compound; space group; system; theory; remark; result
gas-phase reaction AlH3(NCMe) → AlH3 + MeCN; -; NCMe: acetonitrile; PBE0-D3(BJ); -; "Al-N bond length to the leaving ligand in the reactant 2.025 Å; sum of Wiberg-Mayer bond orders to the leaving ligand 0.46; relaxed force constant of the dissociating bond 99 N/m; q_Bader(LG), reactant (LG = leaving group) -0.02 e; vertical electronic dissociation energy (unrelaxed fragments) 114 kJ mol⁻¹"
the gas-phase reaction GaH2(OMe) → GaH3 + HCHO; -; -; ωB97M(2)//PBE0-D3(BJ); not checked against measurements; ΔH_298K for the reaction 151.2 kJ mol⁻¹
CH2N_ads on molybdenum (110); -; -; r2SCAN+rVV10//rev-vdW-DF2; the same calculation in rev-vdW-DF2 missed its lab check; reaction energy to form it from the gases CH4, NH3 and H2 -0.02 eV
HfO2(-111) (monoclinic, hydroxylated, 2.3 terminal OH nm⁻² + 2.3 bridging OH nm⁻²); -; C atom (bonded to H and 2 C, and to Hf of the surface) of intact adsorbed MgCp2, θ = 0.76 nm⁻²; r2SCAN ΔSCF on r2SCAN+rVV10 geometries; "its lab check passed, but had no case like this; partly dissociated, with a bond stretched by over 18%"; C 1s XPS binding energy referred to the vacuum level of the surface before adsorption and calibrated to a single measured peak 288.46 eV
amorphous SiO2 with 4.1 OH per nm²; -; "pentakis(dimethylamido)tantalum adsorbed on a full inhibitor layer of (dimethylamino)trimethylsilane (bound by SiMe3(NMe2) + H* → SiC3H9* + C2H7N; 2.8 per nm²), 1.45 nm² cell"; optB88-vdW//r2SCAN+rVV10; "not checked against measurements; one patch of a glass that a learned potential made; the slab has a lower form"; adsorption energy for molecular (undissociated) adsorption, negative if favourable -0.94 eV
clean (100) surface of TiN; -; In atom (bonded to 3 C, and to N of the surface) of intact adsorbed InMe3, θ = 0.86 nm⁻²; r2SCAN ΔSCF on r2SCAN+rVV10 geometries; "not checked against measurements; the hole is probably overscreened in this small cell"; "core-level In 3d5/2 binding-energy shift (relative to In bonded to 3 C in gaseous InMe3, after adding the adsorbate-free surface's work function) -2.76 eV; final-state (screening) part of the In 3d5/2 shift (relative to In bonded to 3 C in gaseous InMe3, after adding the adsorbate-free surface's work function) -2.19 eV"
gas-phase ion-pair formation e⁻ + InH2Et → InH2⁻ + C2H5⁺ + e⁻; -; -; PBE0-D3(BJ)//ωB97X-D3(BJ); not checked against measurements; 0 K thermochemical threshold energy 9.22 eV
gas-phase reaction SiCl(CH3)3 + SiH3NHSiH3 → Si(CH3)3(N(SiH3)2) + HCl; -; "second reactant: a molecular model of an imide bridge; surface modeled: silicon nitride"; transition-state theory with Eckart tunneling on ωB97M-V//ωB97X-D3(BJ); not checked against measurements; "log10 of the reaction efficiency k/k_coll at 100 °C in the high-pressure limit -23.9; log10 of the reaction efficiency k/k_coll at 200 °C in the high-pressure limit -20.2; log10 of the reaction efficiency k/k_coll at 300 °C in the high-pressure limit -17.8; log10 of the reaction efficiency k/k_coll at 400 °C in the high-pressure limit -16.1"
zinc-blende silicon carbide; -; Br dopant on a C site, in the q = +3 charge state; DFT-HSE06; from a small supercell, whose images affect the defect strongly; direction-independent on-site spring constant k of bromine 15.2 eV/Å²
N on O's site in a stack of amorphous HfO2 and amorphous SiO2 between TiN(001) electrodes with 1.7 more O per nm²; -; 2.0 Å from the outer electrode plane, interface 1 (a-HfO2), nearest neighbours 2 Hf + 1 Ti, 8.6×10¹³ per cm²; DFT-HSE06; "one site in one model; only its sign was checked against measurements"; change in electron barrier height, ΔΦB,n (positive = higher EWF) 0.05 eV
monoclinic ZrO2; P21/c; vacancy of O, charge -1, spin 1/2, on the O site with 4 Zr at a mean 2.21 Å, about C1 symmetry, nucleus: Zr with 6 O at 2.11 to 2.22 Å, 3.31 Å from the atom with the most spin; DD-PBE0 on HSE06 geometries; -; atomic spin population (Voronoi partitioning) 0.188 electrons
anatase polymorph of TiO2 with 1 Ti-site vacancy and substitution of 4 O by F per 8 formula units; -; most stable of the configurations tested, unstressed, P2 space group; DFT-PBEsol; not checked against measurements; theoretical energy gap 2.14 eV
Si(111) terminated with 1 ML Cl (one per top Si atom) and carrying an extra 10.4 Cl/nm²; -; reaction Cl(g) → Cl(surface), 1.15 nm² supercell; HSE06//r2SCAN+rVV10; "r2SCAN+rVV10 missed its lab check on metals; a rebuilt layer, which a real surface needn't reach"; mean energy change of the reaction on going from zero to this coverage -2.65 eV
amorphous In-Ga-Zn oxide (In:Ga:Zn = 1:3:6); -; "hydroxyl's O at interstitial H (charge -1; with two electrons trapped on metals)"; HSE06 ΔSCF on r2SCAN geometries; "a learned potential made the glass; without the cell's charged background, about 0.2 eV higher per unit of positive charge; some sites may ionize in a larger cell; some sites include a lasting rearrangement of the glass; most sites are probably less stable than at charge +1"; "O 1s ⟨ΔEb⟩ over 16 sites (zero at the mean O binding energy of the film without defects) 1.10 eV; O 1s core-level binding energy shift relative to the O average in the defect-free film (minimum over 16 sites) -0.16 eV; O 1s binding energy minus its mean over O atoms in the defect-free film, highest of 16 sites 2.14 eV; O 1s core-level binding energy shift relative to the O average in the defect-free film, averaged over the 6 sites bonded to 1 Ga and 2 Zn 1.42 eV; average O 1s binding energy shift of the 3 O atoms coordinated by 2 Zn, with respect to the O average in the defect-free film 0.49 eV"
the aqueous cleavage of the Ge-Si bond of Ge(OH)2F-SiH3 (a cluster model of SiGe) by OH⁻; -; 3 further explicit waters, etchant at 1 mol/L, associative path; ωB97M-V/SMD//B3LYP-D4; "this method missed its lab check; ωB97M-V's barriers for Ge and SiGe are far above those from measured etch rates"; "gas-phase electronic component of the free-energy barrier at 25 °C 128.3 kJ mol⁻¹; continuum solvation component of the Gibbs free energy barrier at 25 °C 8.6 kJ mol⁻¹; zero-point energy contribution to the Gibbs free energy of activation at 25 °C -13.4 kJ mol⁻¹; thermal enthalpy component of the free energy barrier at 25 °C 2.3 kJ mol⁻¹; entropic component of the activation free energy (−TΔS, 25 °C) -8.4 kJ mol⁻¹"
Si-terminated bare CoSi2(111) surface (outermost trilayer Si-Co-Si); -; Cl atom (bonded to Si and Co of the surface) of adsorbed atomic Cl, θ = 0.91 nm⁻²; r2SCAN on r2SCAN+rVV10 geometries; -; "ground-state q_Bader(Cl) -0.66 e; Bader charge of Cl with the core hole (hole charge included) -0.09 e; adsorbate's uptake of Bader electrons in response to core ionisation (overstates the charge transfer) 0.43"
gaseous InBr3(thf); -; name: tribromo(tetrahydrofuran)indium; ωB97M-V without VV10//ωB97X-D3(BJ); -; μ 6.15 D
β-gallium oxide; C2/m, #12; defect pair of an O interstitial and an O interstitial, charge -1, spin 1/2, about Ci symmetry, nucleus: Ga with 6 O at 1.94 to 2.11 Å, 4.26 Å from the atom with the most spin, mean of 2 alike; r2SCAN on HSE06 geometries; "this charge is never the stable one; the isotropic part lacks core polarization; in a test radical the isotropic part was over 25% off the all-electron value"; "⁶⁹Ga isotropic hyperfine coupling 6.53 MHz; anisotropic part (A∥ − a_iso)/2 of the ⁶⁹Ga hyperfine interaction 1.68 MHz"
isolated neutral Si–V atom pair; -; lowest state found, classical two-body scattering using the repulsive portion of V(R), COM collision energy; scalar-relativistic MP2; not checked against measurements; "momentum-transfer cross section at 100 eV 3.06 Å²; momentum-transfer cross section at 300 eV 1.81 Å²; momentum-transfer cross section at 1000 eV 0.816 Å²; momentum-transfer cross section at 3000 eV 0.365 Å²"
a 3-atom Au cluster on bare TiC(100); -; unreacted with the surface; r2SCAN+rVV10; this method missed its lab check; energy of the heaped or upright form less the flat-lying form -0.50 eV
clean copper (111) surface; -; "reaction Ru(dmbd)(CO)3 → Ru(dmbd)(CO)2* + CO* (Ru(dmbd)(CO)3 = tricarbonyl(2,3-dimethylbutadiene)ruthenium) at a full inhibitor layer of acetylacetone (enol) (bound by Hacac → C5H7O2* + ½ H2; 2.7 per nm²), in-plane cell area 1.48 nm², pressure of the gas 10 Pa"; transition-state theory on rev-vdW-DF2//r2SCAN+rVV10; "not checked against measurements; the inhibitors move aside, over an unknown barrier; the product can fall back, so it assumes a further step that takes 1 s; with estimated vibrations"; "log10 of the net rate per site in s⁻¹ at 150 °C, ignoring competing reactions -27.5; log10 of the net rate per site in s⁻¹ at 250 °C, ignoring competing reactions -25.4; log10 of the net rate per site in s⁻¹ at 350 °C, ignoring competing reactions -24.0"
gaseous ethylmethylamine (HNEtMe); -; N atom (bonded to H and 2 C), isolated molecule; PBEsol ΔSCF on r2SCAN+rVV10 geometries; -; "N 1s binding energy (referenced to the vacuum level, calibrated to one measured line) 404.74 eV; ΔEB(N 1s) relative to N bound to 3 H in NH3(g) -0.78 eV"
indium gallium zinc oxide (ZnInGaO4); R3m, #160; Au dopant on an In site; DFT-HSE06; "spin-orbit coupling matters here, and is left out; less sure for a partly filled d or f shell; a charge may not be stable; the host's gap may be too narrow"; "(+2/+1) charge transition level above the VBM 1.27 eV; (+2/+1) charge transition level below the CBM 1.77 eV; (+1/0) charge transition level above the VBM 1.48 eV; (+1/0) charge transition level below the CBM 1.55 eV"
(10-13)[1-210] STGB in hcp Os; -; -; PBEsol + Landauer transport; the same calculation in r2SCAN missed its lab check; "specific resistance 0.418 fΩ m²; ⟨R⟩, average electron reflection probability 38.4 %; Landauer conductance per unit cross-sectional area 0.9195 ×10¹⁵ S/m²"
amorphous In-Zn oxide (In:Zn = 1:1); -; O atom (bonded to 3 In and 1 Zn at 1.96 to 2.54 Å), defect-free, quenched sample 1; DFT-r2SCAN; "such values missed their lab check; a learned potential made the glass"; "¹⁷O C_Q 2.74 MHz; EFG asymmetry parameter η 0.85"
bilayer of WSSe (Se-W-S from the bottom) on MoSSe (S-Mo-Se from the bottom) in AbA BcB stacking; -; bottom-up stacking notation, uppercase anions, strained into a commensurate 1×1 cell; rev-vdW-DF2; not checked against measurements; "out-of-plane potential difference (top minus bottom, in vacuum) 19.0 mV; rigid-layer shear (C) mode frequency 16.9 1/cm; rigid-layer compressional mode frequency 29.4 1/cm"
amorphous Si3N4 with 4.3×10¹⁴ cm⁻² NH2 and 4.3×10¹⁴ cm⁻² NH; -; tetrakis(ethylmethylamido)hafnium adsorbed, in-plane cell area 2.33 nm², pressure of the gas 10 Pa; transition-state theory on rev-vdW-DF2//r2SCAN+rVV10; "not checked against measurements; one patch of a glass that a learned potential made; the slab has a lower form"; log10(θ) at adsorption-desorption equilibrium for the intact molecule, 250 °C, reactions ignored -8.8
copper dialuminide (CuAl2); I4/mcm, #140; Cu randomly substituted for Al, 18% of Al sites, equivalent to 11.9 per 100 total lattice sites; DFT-PBEsol; "the lattice partly rebuilt itself on relaxing; a cell changed shape, which a film might not allow"; Fermi-level DOS per atom 0.33 states/(eV atom)
rutile tin dioxide; -; defect pair of an interstitial H atom and a Sn vacancy, energetically preferred configuration in each charge state; DFT-r2SCAN; not checked against measurements; "lowest principal elastic dipole moment at charge -3 and EF = Ev (positive sign: defect expands the lattice) 5.0 eV; intermediate principal component of the defect elastic dipole in charge state -3, Fermi energy at the valence-band maximum, positive for a defect that expands the host 10.0 eV; P_max(q = -3, EF = E_VBM), largest eigenvalue of the elastic dipole tensor (positive = expansion) 11.7 eV"
CH3CH(CH2)CH3 ligand detachment from Ir(CH3CH(CH2)CH3)(CO)3* to give Ir(CO)3* and CH3CH(CH2)CH3* on the Al/Ir termination of IrAl(110); -; -; harmonic transition-state theory on rev-vdW-DF2; "this method missed its lab check on barriers; a lower path, on which other bonds change too, may exist"; "decadic logarithm of the forward rate coefficient in s⁻¹ at 200 °C -0.9; decadic logarithm of the forward rate coefficient in s⁻¹ at 300 °C 1.6; decadic logarithm of the forward rate coefficient in s⁻¹ at 400 °C 3.3; log10(k_rev/s⁻¹) at 300 °C, per site at unit coverages -0.4"
gaseous CH3CF2; -; name: 1,1-difluoroethyl radical; ωB97M-V//ωB97X-D3(BJ); -; "C 2p character of the added electron's orbital in the geometry-optimised anion 53 %; C 2s character of the added electron's orbital in the geometry-optimised anion 19 %; F 2p character of the added electron's orbital in the geometry-optimised anion 16 %; H 1s character of the added electron's orbital in the geometry-optimised anion 6 %; added-electron orbital character not attributable to occupied free-atom shells (geometry-optimized anion) 6 %; excess-electron orbital RMS radius (optimised anion) 1.5 Å"
gaseous Cu(thd)2; -; thd: 2,2,6,6-tetramethyl-3,5-heptanedionato; PBE0-D3(BJ); -; "Cu-O internuclear separation (center-ligand) 1.903 Å; central Cu atomic charge from intrinsic atomic orbitals 1.28 e; QTAIM charge on the central Cu 1.25 e"